Calculated properties

Formula & Symmetry & Case & Method & Remark & Result \\
\hline
β-Ti$_{3}$Au & Pm$\bar{3}$n, no. 223 & $\mathrm{Mo_{Au}}$, with 25% molybdenum & HSE12s & - & DOS near E$_{F}$ (about ±0.4 eV) 0.981 states/eV per atom \\
Ag$_{3}$Te & Pm$\bar{3}$m, no. 221 & (111) surface, 9.8 Å thin film & DFT (r2SCAN) & - & surface energy σ 0.42 J/m^2 \\
1T-platinum ditelluride & - & $\mathrm{Ca_{Pt}}$, substituted fraction x = 1/18 & DFT-PBEsol & doubtful: it relaxed to a cell whose proportions differ from the given one's by over 8% & substitution energy E$_{sub}$ -0.52 eV \\
Pt$_{5}$Cu & C2/m, no. 12 & - & hybrid DFT (HSE06) & - & DOS near E$_{F}$ (about ±0.2 eV) 0.738 states/eV per atom \\
ordered WGe$_{0.5}$Si$_{1.5}$ & P2$_{1}$/m, no. 11 & $\mathrm{As_{Ge}}$, substituted fraction x = 1/4 & DFT (r2SCAN) & - & lattice parameter a 4.567 Å; lattice constant b 4.585 Å; c 7.941 Å; average of the 10 shortest interatomic distances from the doping site 2.665 Å; per-atom volume change ΔV/V$_{0}$ 0.303 % \\
CsO (caesium peroxide) & Cmce, no. 64 & (110) surface, 8.0 Å thin film & DFT (r2SCAN) & - & calculated electronic band gap 1.50 eV \\
double perovskite strontium aluminum niobate & - & $\mathrm{Mo_{Nb}}$, substituted fraction x = 1/4 & DFT (r2SCAN) & - & total spin magnetic moment of the cell 1 μB; maximum site-projected spin moment 0.613 μB \\
Pb3CdSnS5 & R3m & - & MACE-MPA-0 (machine-learned potential) & - & cell volume per atom 25.3 Å^3/atom \\